First-principles data

monoclinic HfO₂ (space group P2₁/c), Lu_Hf–Nb_Hf center, charge +1, spin 1/2, about C1 symmetry, nucleus: O with 2 Hf at 2.14 to 2.16 Å and 1 Lu at 2.33 Å, with the most spin
functional: PBEsol on HSE06 geometries
a_iso(¹⁷O): -17.2 MHz
uniaxial hyperfine constant b of the oxygen-17 nucleus (A∥ = a + 2b): -67.7 MHz
oxygen-17 quadrupole coupling constant (QCC): -7.54 MHz
Voronoi spin population of the atom: 0.464 electrons

monoclinic ZrO₂, Ta_Zr–Y_Zr center, charge +1, spin 1/2, about C1 symmetry, nucleus: O with 1 Ta at 1.91 Å, 1 Zr at 2.22 Å and 1 Y at 2.23 Å, 2.86 Å from the atom with the most spin
functional: HSE06
a_iso(¹⁷O): -5.18 MHz
uniaxial hyperfine constant b of the oxygen-17 nucleus (A∥ = a + 2b): -4.63 MHz
oxygen-17 quadrupole coupling constant (QCC): 0.91 MHz
electric field gradient asymmetry parameter: 0.69
Voronoi spin population of the atom: 0.025 electrons
net s-electron spin within the atom's projector augmented-wave sphere: 0.001 electrons

α-Al₂O₃, Ca_Al–F_O center, charge +2, spin 1, about C1 symmetry, nucleus: O with 4 Al at 1.88 to 2.13 Å and 1 O at 2.14 Å, 7.11 Å from the atom with the most spin
functional: HSE06
a_iso(¹⁷O): -28.6 MHz
uniaxial hyperfine constant b of the oxygen-17 nucleus (A∥ = a + 2b): -39.6 MHz
oxygen-17 quadrupole coupling constant (QCC): -8.40 MHz
electric field gradient asymmetry parameter: 0.41
Voronoi spin population of the atom: 0.481 electrons
net s-electron spin within the atom's projector augmented-wave sphere: 0.010 electrons

monoclinic Ga₂O₃, point defect Sr_Ga, charge 0, spin 1/2, on the Ga site with 6 O at a mean 2.00 Å, about C1 symmetry, nucleus: O with 3 Ga at 1.86 to 2.05 Å, 2.38 Å from the atom with the most spin
functional: HSE06
remark: a lower, rearranged state exists
a_iso(¹⁷O): -66.4 MHz
uniaxial hyperfine constant b of the oxygen-17 nucleus (A∥ = a + 2b): -49.4 MHz
oxygen-17 quadrupole coupling constant (QCC): 3.00 MHz
electric field gradient asymmetry parameter: 0.80
Voronoi spin population of the atom: 0.299 electrons
net s-electron spin within the atom's projector augmented-wave sphere: 0.010 electrons

HfZrO4 (space group Pc), Cr on Hf's site, polar orthorhombic phase, Hf and Zr in alternate (001) planes, charge +1, spin 1/2, about C1 symmetry, nucleus: O with 1 Cr at 1.61 Å, 1 Hf at 2.61 Å and 1 Zr at 2.70 Å, 1.61 Å from the atom with the most spin
functional: HSE06
remark: may be spin-contaminated
a_iso(¹⁷O): 16.8 MHz
uniaxial hyperfine constant b of the oxygen-17 nucleus (A∥ = a + 2b): -12.4 MHz
oxygen-17 quadrupole coupling constant (QCC): 1.18 MHz
electric field gradient asymmetry parameter: 0.27
Voronoi spin population of the atom: -0.214 electrons
net s-electron spin within the atom's projector augmented-wave sphere: -0.004 electrons

rutile GeO₂, Si_Ge–Vac_Ge center, charge -2, spin 1, about C1 symmetry, nucleus: O with 3 Ge at 1.86 to 1.93 Å, 2.56 Å from the atom with the most spin
functional: HSE06
a_iso(¹⁷O): -2.56 MHz
uniaxial hyperfine constant b of the oxygen-17 nucleus (A∥ = a + 2b): -2.21 MHz
oxygen-17 quadrupole coupling constant (QCC): 7.60 MHz
electric field gradient asymmetry parameter: 0.11
Voronoi spin population of the atom: 0.022 electrons
net s-electron spin within the atom's projector augmented-wave sphere: 0.001 electrons